When Cu on Zr's site in ZrSi2 (Cmcm) is calculated with DFT-r2SCAN, the QTAIM atomic charge q(Cu) is -0.12 e, the local magnetic moment on Cu is 0 μB, the trace of the relaxation volume tensor is -1.8 Å3 and the minimum Cu-Si distance is 2.24 Å.

We ran DFT-r2SCAN on cleavage through a sheet of Cu on Ru sites in the (0001) plane of Ru (P63/mmc) (5.26 Cu per nm² or 1 per 3 primitive cells of the plane, neutral cell, cut between atomic planes 2.13 Å apart, with Cu on the relaxed surface after cleaving) and found that its QTAIM atomic charge q(Cu) is -0.01 e, its minimum Cu-Ru distance is 2.666 Å and its z(Cu) − z(topmost host atom) is 0.11 Å.

When a surface Cu atom (bonded to 9 Cu, and to C of the adsorbate; 0.1 Å above the adsorbate-free surface's top heavy atom) beside reacted LaCp3 (split into C10H10La (on Cu) and C5H5 (on Cu)) on bare Cu(111) (coverage 1.14 per nm²) is calculated with r2SCAN on r2SCAN+rVV10 geometries (remark: other products may be lower), the Cu Bader charge (ground state) is 0.11 e and the net Bader charge of the core-ionized copper atom, core-hole charge included is 0.60 e.